Task: estimate the AM05 result for hexagonal BaGa5 (P6/mmm) (remark: doubtful: it includes the strain energy of another functional's geometry).
Answer: heat of formation -0.3 eV atom⁻¹

Q: What does PBE+D3(BJ) give for an atomically thin sheet of rhombohedral tungsten dioxide (R3m) (2 monolayers)?
A: The valence band maximum below the vacuum level is 6.2 eV.